- KAuCO3 (space group Cmmm): HSE06+D3 net moment 0.00 μB/atom
- Co3 Ni2 Y1 (space group P6/mmm): PBEsol volume 13.1 Å³/atom